elemental silicon (Fd3̄m), Mn interstitial at the 90° Shockley partial dislocation, Burgers vector 1/6⟨112⟩, line along ⟨110⟩, glide plane (111), core structure: glide set, with the double-period reconstruction, one defect per 15.4 Å of line by r²SCAN → distance between manganese and its closest atom in the bulk, charge +1 2.42 angstrom, Löwdin partial charge of Mn in the bulk for the +1 charge state 0.80 e, m_Hirshfeld(Mn) in the bulk, q = +1 3.27 μ_B